First-principles data

VW4MnZn6Al12 (Pm); vdW-DF-cx; density ρ: 7.48 g/cm³; signed distance to the hull of all other phases (positive above): 19 meV/atom; density of states at the Fermi energy: 0.23 per eV per atom
KSr2HfTi2ON5 (P4/nmm); r²SCAN; density ρ: 5.19 g/cm³; signed distance to the hull of all other phases (positive above): 7 meV/atom; cohesive energy: 5.72 eV/atom
KGdCu8Mg2Si4Te4Se12 (Pm); r²SCAN; density ρ: 5.10 g/cm³; signed distance to the hull of all other phases (positive above): 103 meV/atom; cohesive energy: 3.62 eV/atom
ZnSc2Se4 (Fd-3m); r²SCAN; density ρ: 4.70 g/cm³; signed distance to the hull of all other phases (positive above): 14 meV/atom; cohesive energy: 4.44 eV/atom
LiZnSiPN4 (I-4); r²SCAN; density ρ: 4.00 g/cm³; signed distance to the hull of all other phases (positive above): 7 meV/atom; cohesive energy: 4.75 eV/atom
Ag2CdSiS4 (Pc); r²SCAN; density ρ: 4.51 g/cm³; signed distance to the hull of all other phases (positive above): -16 meV/atom; cohesive energy: 3.49 eV/atom
SrPt (Fm-3m); r²SCAN; density ρ: 8.22 g/cm³; signed distance to the hull of all other phases (positive above): 212 meV/atom; cohesive energy: 4.42 eV/atom
UHf3C4 (Pm-3m); GGA-PBEsol; density ρ: 13.21 g/cm³; signed distance to the hull of all other phases (positive above): 63 meV/atom; density of states at the Fermi energy: 0.78 per eV per atom
HfMoCo2Si2 (Pmn21); r2SCAN+rVV10; density ρ: 9.47 g/cm³; signed distance to the hull of all other phases (positive above): -9 meV/atom; cohesive energy: 6.03 eV/atom; density of states at the Fermi energy: 0.40 per eV per atom
Mg6Nb5O17(PO4) (Pc); r2SCANh; density ρ: 3.80 g/cm³; signed distance to the hull of all other phases (positive above): 69 meV/atom
Gd2CuO4 (I4/mmm); r2SCAN+U+rVV10; density ρ: 8.29 g/cm³; signed distance to the hull of all other phases (positive above): -9 meV/atom
AuAlF8 (Pccn); r2SCAN+rVV10; density ρ: 4.92 g/cm³; signed distance to the hull of all other phases (positive above): 12 meV/atom; cohesive energy: 3.60 eV/atom